At the r2SCAN meta-GGA level, the 90° Lomer dislocation in cubic AlP (#216) (Burgers vector 1/2⟨110⟩, line along ⟨110⟩, glide plane (001), core structure: 5/7 ring, dipole array with cores 19 Å apart) (remark: not checked against measurements; the crystal between the cell's cores is strongly sheared) shows a minimum Al-P bond length at the Al core of 2.28 Å, a max. Al-P bond length, Al core of 2.61 Å and a homonuclear Al-Al bond length, Al core of 2.54 Å.